Si-site Cl at the commensurate tetragonal MoSi2(110)/TiN(111) heterointerface, Ti-terminated on the TiN side, 0.71 nm² of interface per solute atom, surface cell ratio 4:9, relative rotation 0.1°, residual TiN strain 0.9% / 0.6% by RPBE (remark: not checked against measurements; an idealized interface, with no sites tried inside the TiN) -> E_seg,min (from a substitutional site in bulk MoSi2, negative if bound) -1.43 eV
Si substituting for Mo at the coincidence interface of tetragonal MoSi2(110) with β-Si3N4(0001), antisite coverage of 1 per 0.53 nm², lattice matching 3:1 (surface cells), θ = 29.9°, ε(Si3N4) = 3.1%, 2.8% by r²SCAN (remark: not checked against measurements; an idealized interface, with no sites tried inside the Si3N4; the two sides sheared, so it depends on the coverage) -> E_seg,min (from a substitutional site in bulk MoSi2, negative if bound) -4.84 eV
S_Si substitutional defect at the (112) symmetric [1-10]-tilt grain boundary in C11b MoSi2, 1 solute atom per 0.82 nm² by r²SCAN (remark: not checked against measurements) -> E_seg,min (from a substitutional site in bulk MoSi2, negative if bound) -1.11 eV
Cl substituting for Si at the coincidence interface of tetragonal MoSi2(110) with Si-terminated 3C-SiC(111), substitutional solute on the Si sublattice at 0.7 Å from the interfacial plane, 0.71 nm² per solute, 4:9 supercell matching, rotation 0.1°, in-plane strain in SiC of -2% and -2.3% by r²SCAN (remark: not checked against measurements; an idealized interface, with no sites tried inside the SiC) -> E_seg relative to a substitutional site in bulk MoSi2 (negative if bound) -1.89 eV